DFT results

formula, case, functional, result
[Ta(H2PO4)2(OH)3(H2O)] dissolved in water, "octahedral, singlet, ligand bound by 2 phosphoryl O, protonated at phosphoryl O ×4; ligand, in any protonation state: phosphate", B3LYP-D4/C-PCM with no outer waters, bond distance d(O–H) for the H with the most positive atomic charge 0.974 Å; E_ZPE 368.9 kJ mol⁻¹; Ta coordination number 6
[Cu(C6H5N3)(H2O)2]+ (solvent: water), "distorted T-shaped, singlet, ligand bound by 1 ring N, protonated at ring N; ligand, in any protonation state: benzotriazole", B3LYP-D4/C-PCM with no outer waters, bond distance d(O–H) for the H with the most positive atomic charge 0.971 Å; E_ZPE 409.4 kJ mol⁻¹; Cu coordination number 3